First-principles data

With rev-vdW-DF2, we obtain for Al(EtCp)I2 adsorbed on Al/Ir-terminated IrAl(110) an adsorption zero-point energy difference, adsorbed minus free state of -0.02 eV, a net Bader charge of the adsorbate of -0.13 e, an adsorption-induced work function change at a coverage of one adsorbate per 1.79 nm² of -0.26 eV and a wavenumber of the stiffest harmonic adsorbate mode of 3057 cm⁻¹. Calculations on Si3H8 adsorbed at the Si-terminated (011) face of MnP-structured RhSi, with axes b < a < c with rev-vdW-DF2 (remark: some starts fell apart, so it may be short-lived) yield an adsorption zero-point energy difference, adsorbed minus free state of -0.07 eV, a net Bader charge of the adsorbate of -0.07 e, an adsorption-induced work function change at a coverage of one adsorbate per 1.58 nm² of -0.26 eV and a wavenumber of the stiffest harmonic adsorbate mode of 2117 cm⁻¹. Calculations on AlH2Br on Al-terminated Al3Ta(110) with rev-vdW-DF2 yield an adsorption zero-point energy difference, adsorbed minus free state of 0.07 eV, a net Bader charge of the adsorbate of -0.94 e, an adsorption-induced work function change at a coverage of one adsorbate per 1.4 nm² of 0.41 eV and a wavenumber of the stiffest harmonic adsorbate mode of 1280 cm⁻¹. With rev-vdW-DF2, we obtain for O2 adsorbed on Ru/Si-terminated CsCl-type RuSi(110) an adsorption zero-point energy difference, adsorbed minus free state of 0.03 eV, a net Bader charge of the adsorbate of -1.30 e, an adsorption-induced work function change at a coverage of one adsorbate per 0.97 nm² of 0.32 eV and a wavenumber of the stiffest harmonic adsorbate mode of 564 cm⁻¹. With rev-vdW-DF2, we obtain for HCHO adsorbed on Al-terminated Al3Ti(110) an adsorption zero-point energy difference, adsorbed minus free state of 0.09 eV, an adsorption-induced work function change at a coverage of one adsorbate per 1.4 nm² of -0.11 eV and a wavenumber of the stiffest harmonic adsorbate mode of 2966 cm⁻¹. With rev-vdW-DF2, we obtain for CH3CH2OH on W(110) an adsorption zero-point energy difference, adsorbed minus free state of 0.03 eV, a net Bader charge of the adsorbate of -0.01 e, an adsorption-induced work function change at a coverage of one adsorbate per 1.14 nm² of -0.94 eV and a wavenumber of the stiffest harmonic adsorbate mode of 3547 cm⁻¹. With rev-vdW-DF2, we obtain for BH3 on Mo(110) an adsorption zero-point energy difference, adsorbed minus free state of 0.06 eV, a net Bader charge of the adsorbate of -0.71 e, an adsorption-induced work function change at a coverage of one adsorbate per 1.12 nm² of -0.05 eV and a wavenumber of the stiffest harmonic adsorbate mode of 2048 cm⁻¹. Calculations on SiHBr3 adsorbed on Si-terminated NbSi2(10-12) with rev-vdW-DF2 (remark: some starts fell apart, so it may be short-lived) yield an adsorption zero-point energy difference, adsorbed minus free state of -0.01 eV, a net Bader charge of the adsorbate of -0.07 e, an adsorption-induced work function change at a coverage of one adsorbate per 1.53 nm² of -0.11 eV and a wavenumber of the stiffest harmonic adsorbate mode of 1981 cm⁻¹. Calculations on Ti(N(CH3)2)4 adsorbed on Al-terminated γ-TiAl(110) with rev-vdW-DF2 yield an adsorption zero-point energy difference, adsorbed minus free state of 0.13 eV, a net Bader charge of the adsorbate of -0.68 e, an adsorption-induced work function change at a coverage of one adsorbate per 1.83 nm² of -1.00 eV and a wavenumber of the stiffest harmonic adsorbate mode of 3032 cm⁻¹. With rev-vdW-DF2, we obtain for cyclo-CH2CH2CH2CH2CHCH_ads at the Ru(10-15) surface an adsorption zero-point energy difference, adsorbed minus free state of -0.06 eV, a net Bader charge of the adsorbate of -0.20 e, an adsorption-induced work function change at a coverage of one adsorbate per 1.35 nm² of -0.56 eV and a wavenumber of the stiffest harmonic adsorbate mode of 3034 cm⁻¹. Calculations on CH3C(CH2)OH adsorbed on Cu(111) with rev-vdW-DF2 yield an adsorption zero-point energy difference, adsorbed minus free state of 0.01 eV, a net Bader charge of the adsorbate of 0.08 e, an adsorption-induced work function change at a coverage of one adsorbate per 0.9 nm² of -0.77 eV and a wavenumber of the stiffest harmonic adsorbate mode of 3472 cm⁻¹. Calculations on CH3CH2I adsorbed on Rh(111) with rev-vdW-DF2 yield an adsorption zero-point energy difference, adsorbed minus free state of -0.02 eV, a net Bader charge of the adsorbate of 0.24 e, an adsorption-induced work function change at a coverage of one adsorbate per 1.01 nm² of -1.10 eV and a wavenumber of the stiffest harmonic adsorbate mode of 3037 cm⁻¹. Calculations on SiCl3F on Si-terminated CoSi2(111) with rev-vdW-DF2 yield an adsorption zero-point energy difference, adsorbed minus free state of 0.02 eV, a net Bader charge of the adsorbate of -0.04 e, an adsorption-induced work function change at a coverage of one adsorbate per 1.12 nm² of 0.09 eV and a wavenumber of the stiffest harmonic adsorbate mode of 899 cm⁻¹. Calculations on C2H2 adsorbed on C54-TiSi2(111) with Si termination with rev-vdW-DF2 yield an adsorption zero-point energy difference, adsorbed minus free state of 0.1 eV, a net Bader charge of the adsorbate of -1.62 e, an adsorption-induced work function change at a coverage of one adsorbate per 1.36 nm² of -0.14 eV and a wavenumber of the stiffest harmonic adsorbate mode of 3018 cm⁻¹. With rev-vdW-DF2, we obtain for Al(C2H5)2Cp adsorbed on Al-terminated RuAl(100) an adsorption zero-point energy difference, adsorbed minus free state of -0.07 eV, a net Bader charge of the adsorbate of -1.67 e, an adsorption-induced work function change at a coverage of one adsorbate per 1.61 nm² of 0.07 eV and a wavenumber of the stiffest harmonic adsorbate mode of 3082 cm⁻¹. Calculations on Ni(iPr-dad)2 adsorbed on Ni(111) (iPr-dad: 1,4-diisopropyl-1,4-diazabutadiene) with rev-vdW-DF2 yield an adsorption zero-point energy difference, adsorbed minus free state of -0.11 eV, a net Bader charge of the adsorbate of -0.26 e, an adsorption-induced work function change at a coverage of one adsorbate per 1.32 nm² of -1.90 eV and a wavenumber of the stiffest harmonic adsorbate mode of 3074 cm⁻¹.